Simulation summary

LAK on r2SCAN geometries gives interstitial H (charge 0; as H on metal; nearest metals Ga at 1.8 Å, In at 2.0 Å, Zn at 2.4 Å, In at 2.5 Å and Ga at 2.8 Å) in amorphous In-Ga-Zn oxide (In:Ga:Zn = 3:2:1) (remark: not checked against measurements; a learned potential made the glass; the structure isn't a minimum in HSE06; this form is never the stable one in HSE06) a spin participation ratio (as a fraction of a cell of about 170 atoms) of 0.075.